DFT results

crystal  symmetry  theory  remark  enthalpy of formation [eV/atom]
monoclinic Mo2AlAgO8  P2  SCAN  doubtful: it includes the strain energy of another functional's geometry  -2.1
CdZnSiTe4  Aem2  GGA-PBE  doubtful: it includes the strain energy of another functional's geometry  -0.3